Simulation summary

Crystal  Symmetry  Case  Theory  Remark  Result
Zn(C₂H₅)(acac) surface species on the (111) facet of Cu  -  acac: acetylacetonate  rev-vdW-DF2  -  zero-point energy change on adsorption -0.03 eV; net Bader charge on the adsorbate -0.09 e; work function change on adsorption (one adsorbate per 1.41 nm²) -0.57 eV; highest harmonic wavenumber of the adsorbate 3062 cm-1
elementary step SiH₃N(CH₃)₂(ad) → N(CH₃)₂(ad) + SiH₃(ad) on TiSi(210) terminated by Si atoms (axis order b < c < a)  -  -  r2SCAN+rVV10//rev-vdW-DF2  not checked against measurements  reaction energy (each species adsorbed separately) 0.13 eV
gaseous ZnCl(NH2)  -  -  PBE0-D3(BJ)  -  dipole moment 2.26 D; HOMO energy -7.48 eV; theoretical HOMO-LUMO gap 6.38 eV; zero-point energy 68.4 kJ/mol; standard entropy at 298 K 295 J/(mol K); harmonic wavenumber of the strongest infrared band 476 cm-1
fluorinated wurtzite ZnO(10-10), with 11.9 F per nm²  -  ligand transfer F* + SiBr4 → Br* + SiFBr3, which hands Br to a top Zn atom (originally bonded to 4 F and 1 O), 1.34 nm² cell  transition-state theory on r2SCAN+rVV10  this method missed its lab check on barriers; the surface is metastable, as it has a lower form  log10 of the rate of crossing the barrier in s⁻¹ (from the gas at 1 Torr, per free site, 150 °C) 2.1; log10 of the rate of crossing the barrier in s⁻¹ (from the gas at 1 Torr, per free site, 250 °C) 1.8; log10 of the rate of crossing the barrier in s⁻¹ (from the gas at 1 Torr, per free site, 350 °C) 1.6; log10 of the rate constant of crossing the barrier in s⁻¹ (from the adsorbed state, 150 °C) 7.6; log10 of the rate constant of crossing the barrier in s⁻¹ (from the adsorbed state, 250 °C) 8.5; log10 of the rate constant of crossing the barrier in s⁻¹ (from the adsorbed state, 350 °C) 9.1
aqueous-phase acidic hydrolysis of the silicon–nitrogen bond by H₃O⁺ in silicon nitride modeled as the SiF₃-N(SiH₃)₂ cluster  -  3 additional explicit H₂O, etchant at 1 mol L⁻¹, associative reaction path  LC-ωPBE-D3(BJ)/SMD//B3LYP-D4  this method missed its lab check; ωB97M-V's Si-N barriers are far below those from measured etch rates  Gibbs energy barrier at 25 °C (largest rise from the reactants or any minimum reached first) 65.4 kJ/mol; log10 of the Eyring rate per bond in s⁻¹ (25 °C, 1 mol/L of etchant) 1.3
diamond cubic Si  Fd-3m  interstitial Tc, charge -1, spin 1, about Td symmetry, nucleus: Si with 4 Si at 2.35 to 2.38 Å and 1 Tc at 2.72 Å, 2.72 Å from the atom with the most spin, mean of 6 alike  HSE06 hybrid DFT  sensitive to the k-mesh; the isotropic part lacks core polarization  isotropic ²⁹Si hyperfine coupling a 12.7 MHz; axial ²⁹Si hyperfine coupling b (A∥ = a + 2b) -0.60 MHz
solid In(C7H13N2)(Me)2 (C7H13N2 has SMILES CN=C(C)C=C(C)[N-]C)  -  molecular crystal, space group P21212, hypothetical packing copied from the Al analogue  rev-vdW-DF2  the real compound may be bridged, and far less volatile  density 1.567 g/cm³; shortest lattice constant 7.563 Å; middle lattice constant 8.111 Å; longest lattice constant 9.330 Å
4H-carborundum  P6₃mc  Bi_{Si} center, 4H polytype, Si(h) site, q = +1, no phonon-carrier scattering, defect concentration 1×10²⁰ cm⁻³  r2SCAN + T-matrix and Boltzmann transport  this method missed its lab check on dopants that give free carriers  mean phonon-defect scattering rate from the mass change alone (2 THz) 5.1 ns⁻¹; mean phonon-defect scattering rate from the mass change alone (3 THz) 75 ns⁻¹; mean phonon-defect scattering rate from the mass change alone (4 THz) 900 ns⁻¹; mean phonon-defect scattering rate from the mass change alone (6 THz) 120 ns⁻¹; mean phonon-defect scattering rate from the mass change alone (8 THz) 61 ns⁻¹; mean phonon-defect scattering rate from the mass change alone (12 THz) 69 ns⁻¹